{"formula": "cyclo[C(CHCH2)CHCHCHCH] adsorbed on Ru(0001)", "xc": "r2SCAN+rVV10//rev-vdW-DF2", "remark": "the same calculation in rev-vdW-DF2 missed its lab check", "E_form using CH4 gas and H2 gas as references [eV]": 5.35}